Simulation summary

r2SCAN+rVV10 run on H-covered Si(111) with one adatom bound to each topmost Si, etch step Br2(g) → Br (on a further Si) + Br (on a further Si), with the surface's Si-Si parted, and Si-H formed (the first reaction of Br2 near the Ge-Si back bond of (*Si)GeBr3), in-plane cell area of 1.15 nm² finished: ZPE correction to Ea (adsorbed state → TS) = 0.00 eV, zero-point energy correction to the TS energy with respect to the isolated reactants = 0.01 eV, ZPE(adsorbed reactant state) − ZPE(separated reactants) = 0.01 eV, zero-point energy correction to the reaction energy relative to the separated reactants = 0.02 eV